First-principles data

Q: What does HSE06 give for a Ca_{Al} center in α-AlF₃ (R3̄c, #167)?
A: The d_min(Ca–F), q = +1 is 2.02 Å, the distance of the Ca atom from the lattice site, charge +1 is 0.52 Å, the d_min(Ca–F), q = 0 is 2.09 Å, the distance of the Ca atom from the lattice site, charge 0 is 0.04 Å, the d_min(Ca–F), q = -1 is 2.12 Å and the distance of the Ca atom from the lattice site, charge -1 is 0.00 Å.